DFT (PBEsol) predicts that WV2C2Si (P63/mmc) has a bulk modulus B of 251 GPa.
HSE06 hybrid DFT gives tetragonal Au2 Cu1 Fe1 (P4/mmm, No. 123) a bulk modulus B of 131 GPa.
DFT (PBEsol) gives trigonal Al3 In1 P3 Sb1 (P3m1, No. 156) a bulk modulus B of 71 GPa.
DFT (PBEsol) gives BaAlInSe2Te2 (Ama2) a bulk modulus B of 24 GPa.
PET-MAD-S 1.6 (machine-learned potential) predicts that In3GaTeSeS2 (Pm) has a bulk modulus B of 24 GPa.
PET-OMAD-S (machine-learned potential) gives orthorhombic Mo1 Nb2 Ta1 W2 (Amm2, No. 38) a bulk modulus B of 215 GPa.
PET-OMat-S (machine-learned potential) predicts that triclinic Ca3 H2 N4 Sr1 (P1, No. 1) has a bulk modulus B of 50 GPa.
HSE03+SOC predicts that cubic As1 Mg1 Pt1 (F4̄3m, No. 216) has a bulk modulus B of 110 GPa.
PET-OMAD-S (machine-learned potential) gives monoclinic S2 Sc2 Te1 (Cc, No. 9) a bulk modulus B of 53 GPa.
DFT (PBEsol) predicts that trigonal In6 P5 Sb1 (P3m1, No. 156) has a bulk modulus B of 61 GPa.
DFT (PBEsol) gives orthorhombic B4 Nb1 Zr1 (Immm, No. 71) a bulk modulus B of 275 GPa.
MACE-MPA-0 (machine-learned potential) gives tetragonal Ag1 Pd1 Sn4 (P4/mmm, No. 123) a bulk modulus B of 62 GPa.